compound & symmetry & case & functional & result & experiment \\
\hline
Sr2CaZn3 & P4/mmm & - & BLYP & D(E) averaged from about 0.2 eV below to about 0.2 eV above E$_{F}$ 0.656 states/eV per atom & - \\
Lu2SbO2 & I4/mmm & - & r2SCAN & D(E) averaged from about 0.2 eV below to about 0.2 eV above E$_{F}$ 0.116 states/eV per atom; intraband plasma frequency ω$_{p}$ (isotropic average) 4.995 eV; unscreened plasma energy in the basal plane 6.113 eV; ħω_p,c 0.332 eV; bulk resistivity × MFP, directional mean 24.13 10⁻¹⁶ Ω m²; resistivity–mean free path product in the basal plane 16.11 10⁻¹⁶ Ω m² & - \\
hexagonal Mg$_{2}$LaZn$_{3}$ & P6/mmm & - & r2SCAN & D(E) averaged from about 0.2 eV below to about 0.2 eV above E$_{F}$ 0.409 states/eV per atom; intraband plasma frequency ω$_{p}$ (isotropic average) 4.315 eV; unscreened plasma energy in the basal plane 4.044 eV; ħω_p,c 4.812 eV; bulk resistivity × MFP, directional mean 16.45 10⁻¹⁶ Ω m²; resistivity–mean free path product in the basal plane 18.96 10⁻¹⁶ Ω m² & - \\
orthorhombic PtBiTe & Pmn2$_{1}$ & +0.8% uniaxial strain parallel to [001] & MS2 & D(E) averaged from about 0.2 eV below to about 0.2 eV above E$_{F}$ 0.527 states/eV per atom & - \\
orthorhombic CuAl$_{7}$ & Pmmm & lattice parameters set to AgAl$_{7}$ values & r2SCAN & D(E) averaged from about 0.2 eV below to about 0.2 eV above E$_{F}$ 0.368 states/eV per atom & - \\
tetragonal BaAl$_{3}$Si & I4mm & - & MS0 & D(E) averaged from about 0.2 eV below to about 0.2 eV above E$_{F}$ 0.271 states/eV per atom & - \\
tetragonal VWRh$_{6}$ & P4/mmm & - & r2SCAN & D(E) averaged from about 0.2 eV below to about 0.2 eV above E$_{F}$ 0.626 states/eV per atom & - \\
inverse Heusler Fe2CoSi & F-43m & -0.75% biaxial strain in the (001) plane & PBEsol+SOC & D(E) averaged from about 0.2 eV below to about 0.2 eV above E$_{F}$ 0.436 states/eV per atom; largest on-site spin moment 2.591 Bohr magnetons; largest orbital moment magnitude on any atom 0.047 Bohr magnetons & - \\
TiIrRhIn & I-4m2 & +1% biaxial strain in the (001) plane & r2SCAN & D(E) averaged from about 0.2 eV below to about 0.2 eV above E$_{F}$ 0.293 states/eV per atom; mean Fermi velocity ⟨v$_{F}$⟩ 6.144 10⁵ m/s; E(ε) − E(0) 2.666 meV atom⁻¹; average in-plane normal stress (+ tensile, − compressive) 2.769 GPa & - \\
TiIrAl3 & P3m1 & - & HSE06 & D(E) averaged from about 0.2 eV below to about 0.2 eV above E$_{F}$ 0.426 states/eV per atom; polycrystalline shear modulus in the Voigt-Reuss-Hill approximation 69.03 GPa; Young's modulus E in the Hill approximation 178.2 GPa; C11 246.8 GPa; C12 119.5 GPa; C13 69.28 GPa & - \\
tetragonal BaRh$_{2}$GaAs & I4mm & -1% (100) biaxial strain & r2SCAN & D(E) averaged from about 0.2 eV below to about 0.2 eV above E$_{F}$ 0.267 states/eV per atom; E(ε) − E(0) 1.566 meV atom⁻¹; average in-plane normal stress (+ tensile, − compressive) -1.216 GPa & - \\
Ni3Ag & Pm-3m & - & r2SCAN & D(E) averaged from about 0.2 eV below to about 0.2 eV above E$_{F}$ 1.002 states/eV per atom; mean Fermi velocity ⟨v$_{F}$⟩ 3.247 10⁵ m/s; degree of spin polarisation around E$_{F}$ -70.77 %; largest on-site spin moment 0.621 Bohr magnetons & - \\
Au2AgZn & P4/mmm & at 6 GPa & r2SCAN+SOC & D(E) averaged from about 0.2 eV below to about 0.2 eV above E$_{F}$ 0.261 states/eV per atom; mean Fermi velocity ⟨v$_{F}$⟩ 10.57 10⁵ m/s & - \\
orthorhombic TlInS & Cmcm & -2.4% (001) biaxial strain & PBEsol & D(E) averaged from about 0.2 eV below to about 0.2 eV above E$_{F}$ 0.198 states/eV per atom; E(ε) − E(0) 8.785 meV atom⁻¹; average in-plane normal stress (+ tensile, − compressive) -2.402 GPa & - \\
tetragonal ZrRh$_{2}$Cu & P4/mmm & - & HSE06 & D(E) averaged from about 0.2 eV below to about 0.2 eV above E$_{F}$ 0.432 states/eV per atom; mean Fermi velocity ⟨v$_{F}$⟩ 5.300 10⁵ m/s; polycrystalline shear modulus in the Voigt-Reuss-Hill approximation 88.78 GPa; Young's modulus E in the Hill approximation 231.6 GPa; C11 283.5 GPa; C12 135.7 GPa & - \\
L12 MnNi$_{3}$ & Pm$\bar{3}$m & - & optB88-vdW & D(E) averaged from about 0.2 eV below to about 0.2 eV above E$_{F}$ 1.091 states/eV per atom; mean Fermi velocity ⟨v$_{F}$⟩ 2.457 10⁵ m/s; degree of spin polarisation around E$_{F}$ 4.85 %; largest on-site spin moment 3.166 Bohr magnetons & ordered moment 3.18 μB (for Mn, ordered alloy, average Mn moment) \\
monoclinic CoSnSi & P2$_{1}$/m & - & r2SCAN & D(E) averaged from about 0.2 eV below to about 0.2 eV above E$_{F}$ 0.330 states/eV per atom; polycrystalline shear modulus in the Voigt-Reuss-Hill approximation 42.46 GPa; Young's modulus E in the Hill approximation 113.6 GPa; Poisson's ratio ν$_{H}$ in the Hill approximation 0.338; longitudinal wave velocity of the polycrystalline aggregate 4.871 km s⁻¹; polycrystalline transverse sound velocity 2.412 km s⁻¹ & - \\
Pd2Ni & I4/mmm & - & PBEsol & D(E) averaged from about 0.2 eV below to about 0.2 eV above E$_{F}$ 1.523 states/eV per atom; mean Fermi velocity ⟨v$_{F}$⟩ 2.893 10⁵ m/s; degree of spin polarisation around E$_{F}$ -68.91 %; polycrystalline shear modulus in the Voigt-Reuss-Hill approximation 76.09 GPa; Young's modulus E in the Hill approximation 203.3 GPa; C11 310.6 GPa & - \\
hexagonal Sc$_{2}$SbBi & P6$_{3}$/mmc & (0001) plane strained biaxially by +1.5%, remaining dimensions unchanged & LDA & D(E) averaged from about 0.2 eV below to about 0.2 eV above E$_{F}$ 0.241 states/eV per atom; E(ε) − E(0) 5.384 meV atom⁻¹; average in-plane normal stress (+ tensile, − compressive) 2.230 GPa & - \\
rhombohedral Al$_{5}$P$_{3}$Bi$_{2}$ & R3m & - & LDA & D(E) averaged from about 0.2 eV below to about 0.2 eV above E$_{F}$ 0.092 states/eV per atom & - \\
trigonal Ga$_{3}$AsSb$_{2}$ & P$\bar{3}$m1 & - & r2SCAN & D(E) averaged from about 0.2 eV below to about 0.2 eV above E$_{F}$ 0.420 states/eV per atom & - \\
rhombohedral FeCo$_{4}$ & R$\bar{3}$m & lattice parameters set to IrCo$_{4}$ values & LDA & D(E) averaged from about 0.2 eV below to about 0.2 eV above E$_{F}$ 1.244 states/eV per atom; degree of spin polarisation around E$_{F}$ -70.99 %; largest on-site spin moment 2.452 Bohr magnetons & - \\
trigonal SnGe$_{3}$C$_{2}$ & P3m1 & at a pressure of 7.5 GPa & rSCAN & D(E) averaged from about 0.2 eV below to about 0.2 eV above E$_{F}$ 0.132 states/eV per atom & - \\
ThSi2-type YSi2 & I41/amd & +1.5% biaxial strain in the (001) plane, other dimensions held & HISS & D(E) averaged from about 0.2 eV below to about 0.2 eV above E$_{F}$ 0.299 states/eV per atom & - \\